First-principles data

[r²SCAN] BiCuOTe(1 0 2) slab (P4/nmm, #129), top layer CuO, then Te: surface energy = 0.3 J/m2
[HSE06] α-quartz SiO2 (P3221, #154), complex of Si-site As and Si-site As (AsSi–AsSi) (remark: the host may rearrange around As_Si–As_Si(0); the host may rearrange around As_Si–As_Si(-2)): transition level above valence band (0/-2) = 5.13 eV, transition level below conduction band (0/-2) = 2.66 eV
[r²SCAN with HSE06 band edges] Cd4OS3 (Pmn21, #31), S-on-O antisite defect (SO), in the growth limit that most favours this defect: formation energy with Fermi level in mid gap = 0.10 eV
[r²SCAN+rVV10] ordered AlSb0.5As0.5 (I-42d, #122), self-localized hole (remark: no self-trapped carrier was found): trapping energy = 0.00 eV